Simulation summary

At the GGA-PBEsol level, CuAl$_4$ [R$\bar{3}$m] (on the lattice of AgAl4) shows a resistivity times mean free path, ρλ (along c) of 8.607 10⁻¹⁶ Ω m².

At the HSE level, NbV$_2$C$_2$ [R$\bar{3}$m] shows a formation energy of -0.65 eV per atom.

At the HSE level, MgCdPt2In2 [P-4m2] shows a formation energy of -0.58 eV per atom.

According to PBEsol+SOC, Ni$_7$Cu [Fm$\bar{3}$m] has a magnetic moment of 0.48 μB per atom.